Calculated properties

## lanthanum niobate [P2/c], neutral vacancy on the La sublattice (V_La), 24-atom supercell, elemental reference states
r2SCAN meta-GGA results
remark: doubtful: it includes the strain energy of another functional's geometry
formation energy: 14.81 eV

## Al3CuAuNiZr3 [P3], neutral interstitial B (B_i), 27-atom supercell, elemental reference states
r2SCAN+SOC results
remark: doubtful: it includes the strain energy of another functional's geometry
formation energy: 0.66 eV

## Pd8PtSr3 [C2/m], neutral native Sr interstitial (Sr_i), 36-atom supercell, elemental reference states
GGA-PBEsol results
formation energy: 1.75 eV

## K7NbAs4 [Pmn21], neutral K vacancy (9-fold site), 24-atom cell, from the pure elements
r2SCAN+D3(BJ) results
remark: doubtful: it includes the strain energy of another functional's geometry
formation energy: 1.32 eV